Simulation summary

rVV10 predicts that TiPtSSe3 (space group Pm) has a min. optical phonon freq. at Γ (imag. as negative) of 86.96 1/cm.
DFT-PBEsol gives NaAgAl<sub>2</sub>S<sub>4</sub> (space group I-4, No. 82) (+2% (001) biaxial strain, out-of-plane dimension fixed) a min. optical phonon freq. at Γ (imag. as negative) of 59.07 1/cm.
DFT-PBEsol predicts that Au<sub>4</sub>Cd<sub>2</sub>Sn<sub>3</sub>BiSb<sub>2</sub> (space group I-42m, No. 121) has a min. optical phonon freq. at Γ (imag. as negative) of 36.15 1/cm.
PET-MAD-S 1.6 (machine-learned potential) predicts that Cs<sub>2</sub>SrCdBr<sub>6</sub> (space group Fm-3m, No. 225) has a min. optical phonon freq. at Γ (imag. as negative) of -53.28 1/cm.
MACE-MPA-0 (machine-learned potential) gives Al2In2BiAsSb2 (space group Fmm2) a min. optical phonon freq. at Γ (imag. as negative) of 51.00 1/cm.
DFT-PBEsol gives Ba<sub>2</sub>MgO<sub>2</sub>I<sub>2</sub> (space group I4/mmm, No. 139) a min. optical phonon freq. at Γ (imag. as negative) of 51.72 1/cm, a mean electronic dielectric constant ε<sub>∞</sub> of 4.404, an isotropically averaged refractive index n(λ → ∞) of 2.098 and a double refraction (n<sub>e</sub> − n<sub>o</sub>) of 0.024.
DFT (LDA) predicts that BaSi2 (space group P4332) (+1% biaxial strain in the (111) plane) has a min. optical phonon freq. at Γ (imag. as negative) of 53.36 1/cm.
DFT (r2SCAN) gives Pb<sub>2</sub>HfOS<sub>3</sub> (space group Immm, No. 71) a min. optical phonon freq. at Γ (imag. as negative) of -119.4 1/cm.
DFT (r2SCAN) gives hafnium germanate (HfGeO<sub>4</sub>) (space group P-42<sub>1</sub>m, No. 113) a min. optical phonon freq. at Γ (imag. as negative) of 94.06 1/cm.
PET-OMat-S (machine-learned potential) gives ruthenia (RuO<sub>2</sub>) (space group P4<sub>2</sub>/mnm, No. 136) (-2.25% (001) biaxial strain, out-of-plane dimension fixed) a min. optical phonon freq. at Γ (imag. as negative) of 200.4 1/cm.
DFT (LDA) predicts that caesium aluminium hydride (CsAlH<sub>4</sub>) (space group F-43m, No. 216) has a min. optical phonon freq. at Γ (imag. as negative) of 120.2 1/cm, a mean electronic dielectric constant ε<sub>∞</sub> of 2.941, an isotropically averaged refractive index n(λ → ∞) of 1.715 and a double refraction (n<sub>e</sub> − n<sub>o</sub>) of 0.000.
DFT (LDA) predicts that RbLi2F3 (space group Immm) has a min. optical phonon freq. at Γ (imag. as negative) of 118.9 1/cm.
DFT-PBEsol gives ZrSiC2 (space group P3m1) (at 2.5 GPa) a min. optical phonon freq. at Γ (imag. as negative) of 164.6 1/cm, an isotropic average of the lattice thermal conductivity tensor at 300 K of 38.26 W/(m K), a phonon thermal conductivity κ<sub>ph</sub> in the plane normal to c at 300 K of 46.60 W/(m K), a c-axis κ<sub>lat</sub> at 300 K of 21.59 W/(m K) and a κ<sub>l</sub>,avg (300 K, no isotope scattering) of 40.49 W/(m K).
DFT-PBEsol predicts that wurtzite magnesium telluride (uniaxially strained by -2% along [11-20]) has a min. optical phonon freq. at Γ (imag. as negative) of 34.93 1/cm, a mean electronic dielectric constant ε<sub>∞</sub> of 5.605 and an isotropically averaged refractive index n(λ → ∞) of 2.368.
DFT (LDA) gives Ir<sub>3</sub>Au (space group R-3m, No. 166) (biaxial ε<sub>∥</sub> = +2%, (0001) plane) a min. optical phonon freq. at Γ (imag. as negative) of 62.05 1/cm.
DFT (r2SCAN) predicts that ZnAlSbTe (space group R3m, No. 160) (uniaxially strained by -2% along [1-100]) has a min. optical phonon freq. at Γ (imag. as negative) of 47.45 1/cm, a mean electronic dielectric constant ε<sub>∞</sub> of 9.045 and an isotropically averaged refractive index n(λ → ∞) of 3.007.
DFT-PBEsol predicts that CaPdTe (space group I41md) has a min. optical phonon freq. at Γ (imag. as negative) of 38.51 1/cm.
DFT (r2SCAN) gives Ti4MoWC4 (space group Pm) (+0.75% biaxial strain in the (001) plane) a min. optical phonon freq. at Γ (imag. as negative) of 127.4 1/cm.
vdW-DF2 gives burnt lime (CaO) (space group P6<sub>3</sub>/mmc, No. 194) a min. optical phonon freq. at Γ (imag. as negative) of 196.3 1/cm.
DFT-PBEsol gives RbLiCd3O4 (space group Cm) a min. optical phonon freq. at Γ (imag. as negative) of 61.41 1/cm.
hybrid DFT (HSE06) gives AgCu<sub>2</sub>I<sub>4</sub> (space group I-4, No. 82) a min. optical phonon freq. at Γ (imag. as negative) of 38.54 1/cm.
rVV10 gives SrPb2O2I2 (space group C2/m) (+3% biaxial strain in the (001) plane) a min. optical phonon freq. at Γ (imag. as negative) of 33.25 1/cm.
DFT (r2SCAN) predicts that Mg<sub>2</sub>In<sub>3</sub> (space group R-3m, No. 166) has a min. optical phonon freq. at Γ (imag. as negative) of 41.96 1/cm.
DFT (r2SCAN) gives NiAu<sub>2</sub>In<sub>4</sub> (space group R-3m, No. 166) (in the PdAu<sub>2</sub>In<sub>4</sub> lattice) a min. optical phonon freq. at Γ (imag. as negative) of 49.32 1/cm.